Crystal & Case & Method & Remark & Segregation energy referenced to an interstitial site in bulk Al$_{3}$Sc (negative values favor segregation) [eV] \\
\hline
C interstitial at the coincidence-lattice interface between Al$_{3}$Sc(111) and N-terminated wurtzite AlN(000$\bar{1}$) & most stable interstitial site, solute density one per 1.16 nm², cells matched 4:13 at the surfaces, in-plane twist 13.9°, AlN strains 3.2% and 3.2% & r²SCAN & not checked against measurements; an idealized interface, with no sites tried inside the AlN & -1.31 \\